DFT results

When NaLiS in #194 is calculated with DFT (PBE), the Hill-averaged shear modulus GH is 21.86 GPa, the modulus of elasticity (Hill average) is 53.49 GPa, the stiffness matrix element C11 is 81.22 GPa, the stiffness matrix element C12 is 29.35 GPa and the stiffness matrix element C13 is 17.81 GPa. When Ge11Si in Cm is calculated with Tersoff (force field), the Hill-averaged shear modulus GH is 57.82 GPa, the modulus of elasticity (Hill average) is 138.9 GPa, the Poisson's ratio (Voigt–Reuss–Hill average) is 0.201, the theoretical Vickers hardness (Hv, empirical model) is 8.731 GPa, the longitudinal acoustic velocity (polycrystalline average) is 5.499 km s⁻¹ and the polycrystalline transverse sound velocity is 3.364 km s⁻¹.